DFT results

bare W(110) surface, C atom (in C8H10O2Ru; bonded to O and Ru, and to 3 W of the surface; C-O 1.38 Å, C-Ru 2.10 Å, C-surface W 2.05 to 2.33 Å) of reacted tricarbonyl(2,3-dimethylbutadiene)ruthenium (split into C8H10O2Ru (on W) and CO (on W)), 0.88 nm⁻² coverage | PBEsol ΔSCF on r2SCAN+rVV10 geometries (remark: its lab check passed, but had no case like this; other products may be lower) | C 1s BE (vs. EF, one-point calibration to experiment) 284.67 eV
low-density amorphous InGaZnO4 (4.75 g/cm³), O atom (bonded to 2 In and 2 Zn; 3.51 Å from the defect) at an O vacancy (charge 0; the missing O was bonded to 3 In and 1 Ga; nearest metals In at 2.0 Å, Ga at 2.0 Å, In at 2.2 Å, In at 2.5 Å and Zn at 3.5 Å) | HSE06 on r2SCAN geometries (remark: such values missed their lab check; a learned potential made the glass) | ¹⁷O quadrupolar coupling constant C_Q 2.48 MHz
diffusion of Co atoms along the Σ5 (210) symmetric tilt grain boundary ([001] tilt axis) in bcc Nb | PBEsol (remark: the same calculation in r2SCAN missed its lab check) | segregation energy from the energetically most favorable site in bulk niobium (negative if exothermic) -0.72 eV
gaseous SnClI2, name: chlorodiiodotin | binary-encounter-Bethe (BEB) theory on Hartree-Fock orbitals with an ωB97M-V threshold (remark: not checked against measurements) | total electron-impact ionization cross section at 70 eV 16.6 Å² | total electron-impact ionization cross section at 100 eV 15.2 Å² | total electron-impact ionization cross section at 200 eV 11.1 Å² | total electron-impact ionization cross section at 500 eV 6.09 Å² | total electron-impact ionization cross section at 1000 eV 3.59 Å²
the reaction cyclo[C(CH2CH3)CH2CH2CH2CH2CH]* → cyclo[C(CH2CH3)CH2CH2CH2CHCH]* + H* on Ru(0001) | harmonic transition-state theory on optB88-vdW//rev-vdW-DF2 (remark: the same calculation in rev-vdW-DF2 missed its lab check on barriers) | log10 of the rate constant of the forward reaction in s⁻¹ at 200 °C 12.1 | log10 of the rate constant of the forward reaction in s⁻¹ at 300 °C 12.3 | log10 of the rate constant of the forward reaction in s⁻¹ at 400 °C 12.4 | base-10 logarithm of the per-site reverse rate constant in s⁻¹ at 300 °C and unit coverages 6.7 | log10 of the fraction of gas-phase collisions with the surface that lead to reaction at 300 °C 0.0
β-Si3N4(0001) surface with OH and NH densities of 6.0 and 6.0 nm⁻², respectively, reaction N-H* + Hf(NMe2)4 → N-Hf(NMe2)3* + HNMe2 (Hf(NMe2)4 = tetrakis(dimethylamido)hafnium) at a full inhibitor layer of bis(dimethylamino)dimethylsilane (bound by SiMe2(NMe2)2 + H* → SiC4H12N* + C2H7N; 2.0 per nm²), at a gas pressure of 10 Pa, in a 1.50 nm² simulation cell | transition-state theory on optB88-vdW//r2SCAN+rVV10 (remark: not checked against measurements; a surface atom is drawn up, over an unknown barrier; from a constrained structure, not a true saddle; other bonds change too; the slab has a lower form; with estimated vibrations) | decadic logarithm of the rate coefficient in s⁻¹ for reaction out of the adsorbed state at 250 °C -35.9
the aqueous cleavage of the Si-Si bond of Si(OH)2F-SiH3 (a cluster model of silicon) by HF, 3 further explicit waters, etchant at 1 mol/L, associative path | ωB97M-V/SMD//B3LYP-D4 (remark: this method missed its lab check; the change with temperature is unreliable) | overall free-energy barrier ΔG‡ (80 °C, largest climb from the reactants or any earlier minimum) 91.3 kJ/mol | log₁₀(k_TST/s⁻¹) per bond (80 °C, [etchant] = 1 M) -0.6
NiSi2 (Fm-3m), interstitial Cl | RPBE + defect scattering theory (remark: not checked against measurements; the real crystal may never be dilute in its defects; a host atom left its site as it relaxed; may depend on the cell's size) | specific residual resistivity (dilute limit) 24.2 μΩ cm per at.%
gas-phase reaction In(NEtMe) → In + NEtMe | PBE0-D3(BJ) (remark: not checked against measurements; spin-orbit coupling is treated only roughly) | bond dissociation enthalpy, ΔH_298 232.3 kJ/mol | ΔS_rxn at 298 K and 1 bar 131 J/(mol K)
clean C54-TiSi2(001) surface, (dimethylamino)trimethylsilane adsorbed, at a gas pressure of 10 Pa, in a 1.57 nm² simulation cell | transition-state theory on r2SCAN+rVV10 (remark: not checked against measurements; includes a rearrangement of the surface; the slab has a lower form) | log₁₀ of the equilibrium fractional surface coverage of the undissociated molecule at 250 °C, reactions excluded -4.3
hydroxylated anatase TiO2(001) (4.7 terminal OH nm⁻²), reaction O-H* + SiMe3(NMe2) → O-SiMe3* + HNMe2 (first ligand exchange), 1.28 nm² slab cell | r2SCAN+rVV10 | d_Si-O (new bond, final state) 1.69 Å
CNC(CH3)(O)NC* → CNC(CH3)NC* + O* on Rh(111) | r2SCAN+rVV10//rev-vdW-DF2 (remark: not checked against measurements; the slab's lower magnetic state isn't used) | reaction energy for separately adsorbed reactants and products -1.49 eV
NiSi (Pnma, No. 62), Si(i) center, displacing one Ni atom from its lattice site | r2SCAN + defect scattering theory (remark: not checked against measurements; less reliable, as a host atom has left its site) | average residual resistivity per at.% over crystal directions, dilute limit 28.6 μΩ cm per at.% | specific residual resistivity along the a axis (dilute limit) 20.8 μΩ cm per at.% | dρ_0,b/dc (c → 0) 27.4 μΩ cm per at.% | out-of-plane (c-axis) residual resistivity per at.%, dilute limit 37.7 μΩ cm per at.%
tetragonal P42/nmc HfO2 with Te substituting 12.5% of the cations, relaxed lattice parameters and positions (zero stress), one Hf28Te4O64 SQS, no configurational averaging | r2SCAN+rVV10 (remark: the tetragonal cell is distorted, and is tetragonal only on average) | effective coordination number of tellurium 4.0 | average bond distance of Te to its bonded neighbors 2.020 Å | effective coordination number of hafnium 6.4 | average bond distance of Hf to its bonded neighbors 2.123 Å | effective coordination number of oxygen 3.1 | average bond distance of O to its bonded neighbors 2.115 Å
amorphous silicon oxycarbide with 9% C and no H (modelled as Si42C10O64), reaction Si-C + H2O → Si-OH + H-C of one molecule with one Si-C bond, at one 1.98 Å bond picked for a low product, with the attacked Si bonded to 3 O and 1 C, and the leaving C to 4 Si at angles of 108°, 108° and 120° to the bond | transition-state theory on r2SCAN+rVV10 (remark: not checked against measurements; the glass is a bond-switching model; other bonds change too; may be several orders of magnitude too high; the highest of 3 saddles; includes the molecule's move from another atom, where it may react more easily; rough, as the saddle's unstable mode wasn't resolved; a higher saddle may lie on the way; no tunnelling or back reaction) | log10 of the reaction rate constant k in s⁻¹ at 25 °C, starting from the molecular precursor state beside the bond -9.2
an isolated pair of neutral As and Te atoms, lowest electronic state found, relative to the separate atoms | scalar-relativistic r2SCAN (remark: not checked against measurements; the basis may hold a barely bound electron too tightly) | interatomic potential at 0.4 Å 4876.0 eV
polar o-Hf0.5Zr0.5O2 co-doped on the cation sublattice with Gd (6.25%) and Ta (6.25%), zero stress, single Hf14Zr14Gd2Ta2O64 SQS, homogeneous polarization switching via Pbcm, O ions crossing the cation planes | LDA (remark: not checked against measurements) | polarization reversal barrier 140.6 meV per formula unit | energy difference between the reversed and initial states at fixed dopant positions 0.2 meV per formula unit | spontaneous polarization Ps (half the switched charge along c) 66.7 μC/cm2
aluminum silicate model compound Si(OH)3-OAl(OH)2(H2O) undergoing Si–O rupture through acidic hydrolysis with H3O⁺ in aqueous medium, 3 additional explicit water molecules, 1 M etchant, associative mechanism | PBE0-D3(BJ)/SMD//B3LYP-D4 (remark: this method missed its lab check; includes the metal's uptake of water; the metal may hold too few waters; forms with a further bridge, which can be much lower, were left out) | G(reactant complex) − G(separated reactants) at 25 °C -21.6 kJ/mol | G(first intermediate, adduct) − G(separated reactants) at 25 °C 47.7 kJ/mol | G(TS2) − G(separated reactants) for H transfer at 25 °C 59.7 kJ/mol | Gibbs free energy of the second intermediate (adduct) relative to the separated reactants at 25 °C 47.9 kJ/mol | Gibbs free energy change from the isolated reactants to transition state 3 (silicon–oxygen bond scission) at 25 °C 52.3 kJ/mol | relative free energy of the product complex (PC) at 25 °C, with the sum of the isolated reactants set to zero 0.0 kJ/mol
the aqueous equilibrium [In(H2O)6]³⁺ + C10H12N2O8⁴⁻ ⇌ [In(C10H12N2O8)(H2O)2]⁻ + 4 H2O, ligand, in any protonation state: ethylenediaminetetraacetate | ωB97M-V/C-PCM//B3LYP-D4 with no outer waters (remark: the same calculation in ωB97M-V/SMD missed its lab check) | base-10 logarithm of the binding constant K at 25 °C 87.0
gaseous AlMe2(NEt2), name: (diethylamido)dimethylaluminium | ωB97M-V without VV10//ωB97X-D3(BJ) | electric dipole moment 0.34 D
amorphous Al2O3 with 7.2 OH/nm², reaction SiPh(OMe)3 → SiPh(OMe)2* + OMe* (SiPh(OMe)3 = trimethoxy(phenyl)silane), at a gas pressure of 10 Pa, in a 2.22 nm² simulation cell | transition-state theory on HSE06-D3(BJ)//r2SCAN+rVV10 (remark: r2SCAN+rVV10 missed its lab check on sticking probabilities; one patch of a glass that a learned potential made; the slab has a lower form; with estimated vibrations) | decadic logarithm of the rate coefficient in s⁻¹ for reaction out of the adsorbed state at 250 °C 1.4
quartz-type GeO2, Cr(i) center | HSE06 (remark: this charge state isn't settled) | d_min(Cr–O), q = +5 1.65 Å | d_min(Cr–O), q = +3 2.00 Å | d_min(Cr–O), q = +2 1.99 Å | d_min(Cr–O), q = 0 1.85 Å
zinc blende AlN doped with 8.33% Ga on the cation sites, relaxed lattice parameters and positions (zero stress), one Al44Ga4N48 SQS, no configurational averaging | r2SCAN+rVV10 | effective coordination number of aluminum 4.0 | average bond distance of Al to its bonded neighbors 1.890 Å | effective coordination number of gallium 4.0 | average bond distance of Ga to its bonded neighbors 1.944 Å | effective coordination number of nitrogen 4.0 | average bond distance of N to its bonded neighbors 1.894 Å
Al7BN8 (Cm, No. 8), C(N) center, ordered alloy, 2a site coordinated by 1 B and 3 Al at an average distance of 1.83 Å, chemical potentials set to those of the pure elements | HSE06 (remark: not checked against measurements) | defect formation energy of the -1 charge state for EF at the valence band edge 6.19 eV
α-cristobalite SiO2(101) with 4.9 single silanols per nm², reaction O-[C3H9Si]* + Ru(EtCp)2 → O-Ru(EtCp)* + [C3H9Si]EtCp (Ru(EtCp)2 = bis(ethylcyclopentadienyl)ruthenium) at a full inhibitor layer of (dimethylamino)trimethylsilane (bound by SiMe3(NMe2) + H* → SiC3H9* + C2H7N; 2.5 per nm²), 1.63 nm² cell, gas at 10 Pa | transition-state theory on r2SCAN+rVV10 (remark: not checked against measurements; from a constrained structure, not a true saddle; the final products' energy is unknown; with estimated vibrations) | log₁₀ of the net reaction rate per surface site (s⁻¹) at 150 °C, side reactions ignored -58.1 | log₁₀ of the net reaction rate per surface site (s⁻¹) at 250 °C, side reactions ignored -47.6 | log₁₀ of the net reaction rate per surface site (s⁻¹) at 350 °C, side reactions ignored -40.5
gas-phase reaction Pd(CO)4 → Pd(CO)3 + CO | ωB97M(2)//PBE0-D3(BJ) (remark: not checked against measurements) | bond dissociation enthalpy, ΔH_298 51.6 kJ/mol
pristine Mo(110), reaction thiophene → C4H4S* (with its ring open), at a gas pressure of 10 Pa, in a 1.12 nm² simulation cell | transition-state theory on rev-vdW-DF2//r2SCAN+rVV10 (remark: this method missed its lab check on sticking probabilities; the saddle may be that of another motion) | Arrhenius activation energy at 250 °C, relative to the adsorbed state 0.07 eV | decadic logarithm of the rate coefficient in s⁻¹ for reaction out of the adsorbed state at 250 °C 11.9 | log10(k_−1/s⁻¹) for the reverse step at 250 °C -1.6 | log10 γ (γ = reaction probability per collision) at 250 °C 0.0
gas-phase dissociative ionization e⁻ + Ta(tBu)Cl4 → TaCl4 + tBu⁺ + 2 e⁻ | r2SCAN-D4//ωB97X-D3(BJ) (remark: not checked against measurements) | thermodynamic threshold (T = 0 K) 8.51 eV
free-standing HfO2 slab (parent phase: polar orthorhombic Pca21, orientation: (010), cation layers: 6), polarization axis c, +3% applied biaxial strain, adsorbate-free | r2SCAN+rVV10 (remark: not checked against measurements; it may have no barrier to the lower form; only metastable) | surface energy per unit area (mean of both faces, relative to the equally strained crystal) 2.2 J/m² | energy difference ΔE relative to the undeformed monoclinic (P21/c) bulk crystal 743.6 meV per cation | E_rel with respect to the lowest minimum located for this film 55 meV per cation | abs(E_vac(top face) − E_vac(bottom face)) 0.00 eV
adsorbate-free GaP(110), reaction Bi (adatom) + P (top layer) → Bi (top layer) + P (adatom) (an adatom's exchange into the top layer), 1.25 nm² slab cell | transition-state theory on r2SCAN+rVV10 (remark: not checked against measurements; a lower path may exist) | log10 k (k in s⁻¹) at 400 °C -2.2 | log10 k (k in s⁻¹) at 550 °C 0.5 | log10 k (k in s⁻¹) at 700 °C 2.3
conversion of adsorbed CCCH2O and adsorbed oxygen into adsorbed CCCHO and adsorbed OH on Cu(111) | RPBE//rev-vdW-DF2 (remark: not checked against measurements) | reaction energy for separately adsorbed reactants and products -0.46 eV
Si3H8* → SiH3SiH2SiH2* + H* on O-precovered, Si-terminated tetragonal MoSi2(112) (12.1 O/nm²), simulation cell of 1.24 nm² in the surface plane | RPBE//rev-vdW-DF2 (remark: the layer has a lower arrangement that the search missed; the surface itself rearranges; may include a further rebuilding of the surface; any barrier to entering the layer is left out; the saddle is mainly another motion than the bond's breaking) | transition-state energy referenced to the vapor-phase reactant 1.17 eV